| Compound | Theory | Result |
|---|---|---|
| gas-phase protolysis TiCpCl3 + N2H4 → Ti(NH2NH)CpCl2 + HCl | ωB97X-D3(BJ) | molar entropy of the transition structure for elementary step 1 of 2 on the singlet PES relative to the separated reactants (298 K, 1 bar) -202.0 J/(mol K); vibrational zero-point term in H(TS) − H(separated reactants) for elementary step 1 of 2 along the singlet route 5.6 kJ/mol |
| PtF6 + (CH3)2NNH2 → Pt(CH3N(CH3)NH)F5 + HF (protonolysis, gas phase) | ωB97X-D3(BJ) | molar entropy of the transition structure for elementary step 2 of 2 on the singlet PES relative to the separated reactants (298 K, 1 bar) -136.2 J/(mol K); vibrational zero-point term in H(TS) − H(separated reactants) for elementary step 2 of 2 along the singlet route -3.3 kJ/mol |